bare Al(111), Si atom (bonded to 2 H and 2 Cl, and to Al of the surface) of intact adsorbed SiH2Cl2, coverage 0.91 per nm² | RPBE ΔSCF on r²SCAN+rVV10 geometries (remark: not checked against measurements; partly dissociated, with a bond stretched by over 18%; at best metastable, as a reacted form is lower) | core-level Si 2p3/2 binding-energy shift (relative to Si bonded to 2 H and 2 Cl in gaseous SiH2Cl2, after adding the adsorbate-free surface's work function): -4.39 eV
bare W(110) surface, reaction AlEt3 → AlEt2* + Et* (AlEt3 = triethylaluminium) at a full inhibitor layer of aniline (bound by aniline → C6H6N* + ½ H2; 2.0 per nm²), less one molecule per cell,, 1.48 nm² surface unit cell | rev-vdW-DF2//r²SCAN+rVV10 (remark: not checked against measurements; an unconfirmed saddle) | transition-state energy (relative to the separated reactants): -2.06 eV | activation barrier (from the adsorbed state): 0.11 eV | shift of the transition-state energy by the inhibitor (inhibited less uninhibited surface, each at its best site): 0.20 eV
H-precovered Si(001)-(2×1), reaction site excepted, with one C atom in the subsurface directly under the site, reaction Cl* + H* → HCl(g) (recombinative desorption) at the two atoms of one dimer (Si-Cl and Si-H), surface cell area 2.36 nm² | rev-vdW-DF2//r²SCAN+rVV10 (remark: not checked against measurements) | reaction energy (to the separated products): 2.90 eV | reaction energy (to the adsorbed products, before desorption): 2.62 eV | desorption energy of the gaseous product: 0.28 eV
reaction Mo(s) + H2O2(g) → MoO2(s) + H2(g) | RPBE//rev-vdW-DF2 (remark: not checked against measurements) | electronic reaction energy: -3.96 eV | reaction free energy with each gas at 1 bar (200 °C): -3.80 eV | reaction free energy with each gas at 1 bar (300 °C): -3.73 eV | reaction free energy with each gas at 1 bar (400 °C): -3.66 eV
Ni segregant at the O-terminated Rh(111)/SiO₂(0001) coincidence interface (SiO₂ as α-quartz), lowest-energy interstitial position, area per solute 0.81 nm², commensurate at 13:4 surface cells, twist angle of 13.9°, in-plane strains of -1.5% and -1.5% in SiO₂ | r2SCAN (remark: not checked against measurements; an idealized interface, with no sites tried inside the SiO2) | segregation energy from a substitutional site in bulk Rh (negative if bound): -0.27 eV
clean Si(001)-2×1, with one Ga atom in the nearest like top site that isn't bonded to the site, reaction AsH3(g) → AsH2* + H* (dissociative adsorption) at the two atoms of one dimer (bare Si and bare Si), 2.36 nm² cell | rev-vdW-DF2//r²SCAN+rVV10 (remark: r2SCAN+rVV10 missed its lab check on barriers) | activation barrier (from the adsorbed state): 0.52 eV | transition-state energy (relative to the separated reactants): -0.22 eV | reverse barrier: 2.05 eV
isolated neutral Ge–Pt diatomic system, lowest electronic state found, relative to the separated-atom limit | scalar-relativistic MP2 (remark: not checked against measurements) | interaction energy (0.9 Å apart): 313.5 eV
fcc Tl, r²SCAN geometry | HSE06 + Boltzmann transport with a constant mean free path (remark: not checked against measurements; the lattice has imaginary phonons at 295 K in one or more functionals) | transverse orbital magnetoresistance Δρ/ρ (averaged over three axes, with field times mean free path at 100 T nm): 0.67 % | transverse orbital magnetoresistance Δρ/ρ (averaged over three axes, with field times mean free path at 1000 T nm): 18 % | longitudinal orbital magnetoresistance Δρ/ρ (averaged over three axes, with field times mean free path at 100 T nm): 0.35 % | longitudinal orbital magnetoresistance Δρ/ρ (averaged over three axes, with field times mean free path at 1000 T nm): 7.8 %
gas-phase reaction of CuCl with H₂O giving the oxidative-addition product CuH(OH)Cl | PBE0-D3(BJ)//ωB97X-D3(BJ) (remark: the same calculation in ωB97M-V missed its lab check on transition metals' reaction enthalpies; a species has a lower, rearranged form; a species is a high-lying triplet, not what would really form) | reaction enthalpy at 298 K: 223.5 kJ/mol
AlEt3 adsorbed on α-cristobalite SiO2(101) with 4.9 single silanols per nm², coverage 0.61 per nm², intact | r²SCAN+rVV10 (remark: this method missed its lab check; counts from the monomer, though the vapour can be largely dimers) | adsorption energy (negative if bound): -1.34 eV
NbIr (P4/mmm), r2SCAN structure | r²SCAN + SOC (remark: the lattice has imaginary phonons at 295 K in one or more functionals) | ballistic conductance per area (across the (001) plane): 1.08 ×10¹⁵ S/m² | ballistic conductance per area (across the (100) plane): 1.16 ×10¹⁵ S/m² | ballistic conductance per area (across the (110) plane): 1.30 ×10¹⁵ S/m² | ballistic conductance per area (across the (101) plane): 1.24 ×10¹⁵ S/m² | ballistic conductance per area (across the (111) plane): 1.30 ×10¹⁵ S/m²
(111) surface of silicon with one H atop every top-layer Si atom, etch step (*Si)SiH2Cl → *SiH + SiHCl(g) (SiHCl leaving), surface unit cell of 1.15 nm² | HSE06-D3(BJ)//r²SCAN+rVV10 (remark: r2SCAN+rVV10 missed its lab check on desorption) | reaction energy (to the separated products): 2.64 eV
reaction AlH2(EtCp)* → AlH2* + (EtCp)* on Al/Ir-terminated IrAl(110) | r²SCAN+rVV10//rev-vdW-DF2 (remark: this method puts whole depositions too far uphill; a bond is so stretched that an adsorbate may be little more than its pieces; a pose with a barely broken bond is lower) | reaction energy (each species adsorbed separately): -0.73 eV
1L-MoSe₂ on polar 1L-In₂S₃ (α-In₂Se₃ type), 2×2 on √3×√3 cells, rotated by 30°, the polar layer strained to fit, as the polar layer's dipole switches from away from MoSe2 to toward it | rev-vdW-DF2 (remark: not checked against measurements; rough, as the gap is nearly or fully closed) | change in energy: 1.13 meV/Å² | change in the valence band offset (MoSe2's edge minus the polar layer's): -1.244 eV | change in the mean electrostatic potential at MoSe2's atoms relative to the polar layer's: 1.223 V
Cl segregated to the Σ17 (530)[001] symmetrical tilt grain boundary in body-centered cubic Mo, substitutional solute on the Mo site, 1.15 atoms nm⁻² | PBEsol + Landauer transport (remark: the same calculation in r2SCAN missed its lab check on pure metals' clean boundaries; may not be converged) | specific resistance added to the clean boundary's: 0.041 fΩ m² | specific resistance: 0.852 fΩ m² | mean electron reflection probability: 51.3 % | Landauer conductance per area: 0.6020 ×10¹⁵ S/m²
cubic Ir (Fm3̄m, #225), La at a substitutional site | r2SCAN (remark: not checked against measurements; may not be converged with the cell's size) | solution energy (against bulk La): 1.91 eV
tetragonal (P42/nmc) HfO2 with Y on 18.8% of the cation sites and compensating vacancies on 4.69% of the O sites, stress-free, one quasi-random Hf26Y6O61 cell | r²SCAN+rVV10 (remark: the tetragonal cell is distorted, and is tetragonal only on average; nearer to cubic than to tetragonal) | mean Born effective charge of Y: 3.94 e | mean Born effective charge of Hf: 5.19 e | mean Born effective charge of O: -2.60 e
3-cation-layer rutile (P42/mnm) TiO₂(110) slab in vacuum, bare surfaces | LDA on r²SCAN+rVV10 geometries (remark: not checked against measurements) | surface energy (mean of both faces): 1.05 J/m² | magnitude of the difference between its faces' vacuum levels: 0.00 eV
reaction Rh(cod)(Cp)* → Rh(cyclo[CCHCHCHCH])(cod)* + H* on Rh(111) precovered with 1.3 (Cp) per nm², 1.57 nm² cell, cod: 1,5-cyclooctadiene | rev-vdW-DF2 (remark: this method missed its lab check on clean surfaces' barriers) | activation barrier from the adsorbed reactant: 0.31 eV | energy of the transition state less that on the clean surface, both relative to the gas: 0.16 eV
baddeleyite-type HfO₂, W in an interstitial position, charge +3, spin 1/2, about C1 symmetry, nucleus: Hf with 7 O at 2.04 to 2.25 Å, 3.86 Å from the atom with the most spin | HSE06 (remark: hardly checked against measurements for such a metal; the isotropic part lacks core polarization) | isotropic ¹⁷⁷Hf hyperfine coupling a: 9.46 MHz | axial ¹⁷⁷Hf hyperfine coupling b (A∥ = a + 2b): 0.67 MHz
gaseous Ru(CO)2(NH3)⁺, doublet, cation of: amminedicarbonylruthenium | ωB97X-D3(BJ) | zero-point energy: 1.537 eV
gaseous chlorodimethylgallium (GaMe2Cl), Ga atom (bonded to 2 C and Cl), isolated molecule | PBEsol ΔSCF on r²SCAN+rVV10 geometries (remark: its lab check passed, but lacked some of these elements; its calibration, in a metal, may not carry over) | core-level Ga 2p3/2 binding energy (from the vacuum level, calibrated to one measured line): 1124.08 eV
otherwise H-terminated GaN(0001) under −1.5% in-plane strain, reaction NH2* + H* → NH3(g) (recombinative desorption) at two neighbouring top atoms (Ga-NH2 and Ga-H), three-quarters of the surface atoms H-terminated, A = 1.02 nm² per cell | ωB97M-V//r²SCAN+rVV10 (remark: r2SCAN+rVV10 missed its lab check on barriers; the surface rearranged as it relaxed) | activation barrier: 1.97 eV | reverse barrier (from the adsorbed products): 0.62 eV | overall barrier (largest rise from any state to a later one, desorption included): 3.19 eV
gaseous SiH2(NEt2)2, name: bis(diethylamino)silane (BDEAS) | binary-encounter-Bethe (BEB) theory on Hartree-Fock orbitals with an ωB97M-V threshold (remark: not checked against measurements) | peak total electron-impact ionization cross section: 29.1 Å² | electron energy at the peak of the ionization cross section: 75 eV